Simulation summary

formula & symmetry & method & atomic volume [Å³/atom] \\
\hline
LuSbCl₆ & C2 & PBEsol+D3(BJ) & 26 \\
ZrRu₆Si₄ & P6̄m2 & DFT (r2SCAN) & 14 \\
RuNiSi₂ & P4mm & optB88-vdW & 13 \\
Sn₃GeO₈ & P4̄m2 & SevenNet-l3i5 (machine-learned potential) & 13 \\